MoTiSe2Te2 (P3m1, No. 156); r²SCAN+D3(BJ); volume: 23.7 Å³/atom
GaAl4PAs4 (R3m); BLYP; hole mass (harmonic mean over directions): 0.218 m_e
TaNbO5 (P2/m, No. 10), -1.2% (001) biaxial strain; PET-MAD-S 1.6 (machine-learned potential); energy relative to the unstrained cell: 0.916 meV/atom; mean in-plane stress, positive in tension: -0.621 GPa
VNbC2 (P4/mmm); DFT-PBEsol; volume: 10.1 Å³/atom
ordered Mg0.5Zn0.5Se (P3m1, No. 156), under uniaxial strain of +2.25% in the [0001] direction, other dimensions fixed; DFT-PBEsol; lowest optical phonon at the zone centre (negative if imaginary): 51.12 cm⁻¹; mean electronic relative permittivity: 6.012
TaVO5 (P21/m, No. 11); PBE+D3(BJ); lattice constant a: 6.476 Å; lattice constant b: 3.754 Å; lattice constant c: 6.998 Å; density: 6.089 g/cm³; mean distance to the nearest neighbour: 1.794 Å; β of the conventional cell: 90.45 °
In2GaSb2As (P3m1); DFT-PBEsol; energy of formation: -0.08 eV/atom
LuNbO4 (P-4m2, No. 115); MACE-MPA-0 (machine-learned potential); lowest optical phonon at the zone centre (negative if imaginary): -157.7 cm⁻¹
HfZr2S6 (P-3m1, No. 164), -4.5% (0001) biaxial strain; DFT (LDA); volume: 18.6 Å³/atom
TaAgCo2 (P4/mmm, No. 123); DFT-PBEsol; resistivity times mean free path, ρλ (in the basal plane): 34.32 10⁻¹⁶ Ω m²; resistivity times mean free path, ρλ (along c): 52.76 10⁻¹⁶ Ω m²; Poisson's ratio (Hill average): 0.298; longitudinal speed of sound in a polycrystal: 5.398 km/s; transverse speed of sound in a polycrystal: 2.894 km/s; elastic Debye temperature: 408.2 K
Li2LuCl5 (I4/m, No. 87), -2.25% strain applied along the [110] axis; WC (remark: doubtful); hole mass (harmonic mean over directions): 1.242 m_e
La2ZnTiO6 (R-3, No. 148); DFT-PBEsol; energy of formation: -3.09 eV/atom
CdMgBr4, sheet; hybrid DFT (HSE06); computed band gap: 4.61 eV
Au3In2Ag (C2/m, No. 12); PET-OMAD-S (machine-learned potential) (remark: doubtful: it relaxed to a cell whose proportions differ from the given one's by over 8%; without LO-TO splitting); top optical phonon: 166 cm-1
FeBi2Se4, isolated sheet, +3% in-plane biaxial strain; DFT (LDA); work function: 5.27 eV
Na3LiS4 (P3m1), +2% biaxial strain in the (0001) plane; PET-OMat-S (machine-learned potential); energy relative to the unstrained cell: 3.581 meV/atom; mean in-plane stress, positive in tension: 1.301 GPa
Ca2ZnO3 (P-6m2, No. 187); SevenNet-0 (machine-learned potential) (remark: without LO-TO splitting); top optical phonon: 540 cm-1
Lu2YAlO6 (I4/m, No. 87); DFT-PBEsol; volume: 11.8 Å³/atom
TiTaN2 (P3m1, No. 156), +0.8% (0001) biaxial strain; DFT (r2SCAN); density of states within about 0.2 eV of the Fermi level: 0.664 states/eV per atom; mean Fermi velocity: 2.856 10⁵ m/s; energy relative to the unstrained cell: 1.252 meV/atom; mean in-plane stress, positive in tension: 2.280 GPa
MoP (P63/mmc, No. 194); LAK; density of states within about 0.2 eV of the Fermi level: 0.398 states/eV per atom; mean Fermi velocity: 6.307 10⁵ m/s
TiVO4 (Pmc21, No. 26); DFT (r2SCAN); net moment: 0.17 μB/atom
Pb4SSeTe2 (P3m1, No. 156); revPBE; computed band gap: 0.97 eV
YFe3 (R-3m, No. 166); DFT-PBEsol; volume: 14.2 Å³/atom
Fe6CoPt (P4/mmm, No. 123), +0.5% (001) biaxial strain; DFT-PBEsol; net moment: 2.26 μB/atom